Simulation summary

Crystal, Case, Method, Remark, Initial-state O 1s binding-energy shift (relative to its element's mean in the defect-free film) [eV], Initial-state O 1s binding-energy shift (relative to the same atom without the defect) [eV]
"InGaZnO4 (amorphous, quench rate = 3 K/ps)", "O atom (bonded to 2 In and 1 Ga; to 2 In and 2 Ga without the defect; 2.62 Å from the defect) at an O vacancy (charge 0; the missing O was bonded to 3 Ga; nearest metals Ga at 1.7 Å, Ga at 1.9 Å, Ga at 2.4 Å, Ga at 2.8 Å and Zn at 3.3 Å)", r²SCAN, not checked against measurements; a learned potential made the glass; with the core hole its sign may differ, -0.24, 0.24